r2SCAN shifted to the HSE06 gap gives SrCd(SO4)2 (P-3) a refractive index at long wavelengths of 1.63, an electronic permittivity of 2.66, a refractive index at 589 nm of 1.64, a birefringence at long wavelengths of 0.025, a birefringence at 589 nm of 0.027 and a Abbe number of 74.

r2SCAN shifted to the HSE06 gap predicts that CaPdVO5 (P-1) has a refractive index at long wavelengths of 3.07, an electronic permittivity of 9.44, a refractive index at 589 nm of 2.21, a birefringence at long wavelengths of 1.811, a birefringence at 589 nm of 0.697 and an onset of direct absorption at 1 per μm of 1.08 eV.

r2SCAN shifted to the HSE06 gap predicts that K4Pm3AcO8 (R-3m) has a refractive index at long wavelengths of 1.83, an electronic permittivity of 3.36, a refractive index at 589 nm of 1.87, a birefringence at long wavelengths of 0.086, a birefringence at 589 nm of 0.093 and a Abbe number of 37.

r2SCAN+rVV10 shifted to the HSE06 gap gives RbBr6Cl (P1) a refractive index at long wavelengths of 2.12, an electronic permittivity of 4.49, a refractive index at 589 nm of 2.31, a birefringence at long wavelengths of 1.008, a birefringence at 589 nm of 1.321 and an onset of direct absorption at 1 per μm of 3.06 eV.

r2SCAN shifted to the HSE06 gap predicts that CaAg2P4O12 (P4/nbm) has a refractive index at long wavelengths of 1.67, an electronic permittivity of 2.79, a refractive index at 589 nm of 1.69, a birefringence at long wavelengths of 0.026, a birefringence at 589 nm of 0.027 and a Abbe number of 68.

r2SCAN shifted to the HSE06 gap predicts that Sr2Hf3O8 (C2/m) has a refractive index at long wavelengths of 1.86, an electronic permittivity of 3.48, a refractive index at 589 nm of 1.89, a birefringence at long wavelengths of 0.073, a birefringence at 589 nm of 0.079 and a Abbe number of 47.

r2SCAN+U shifted to the HSE06 gap gives Li6CoBr6Cl2 (R-3m) a refractive index at long wavelengths of 1.81, an electronic permittivity of 3.28, a refractive index at 589 nm of 1.84, a Abbe number of 36, an onset of direct absorption at 1 per μm of 4.31 eV and a computed onset above band gap of 0.54 eV.

r2SCAN shifted to the HSE06 gap gives LaLuCu2O2S2 (P4mm) a refractive index at long wavelengths of 2.53, an electronic permittivity of 6.40, a refractive index at 589 nm of 2.70, a birefringence at long wavelengths of 0.114, a birefringence at 589 nm of 0.174 and an onset of direct absorption at 1 per μm of 2.49 eV.